r2SCAN gives GaInYLu (P4mm, #99) a density of 7.873 g/cm³, a mean distance to the nearest neighbour of 3.085 Å, a lattice constant a of 3.467 Å, a lattice constant c of 7.869 Å and a mean distance from the Lu site to its 14 nearest neighbours of 3.331 Å. r2SCAN predicts that L12 PdPt3 has a density of 18.94 g/cm³, a mean distance to the nearest neighbour of 2.778 Å, a lattice constant a of 3.929 Å and a mean distance from the Pd site to its 12 nearest neighbours of 2.778 Å.